Simulation summary

| compound | space group | functional | average DOS within approximately ±0.2 eV of the Fermi level [states/eV per atom] |
|---|---|---|---|
| trigonal In₃Ag₂ | P3̄m1 | DFT (PBEsol) | 0.408 |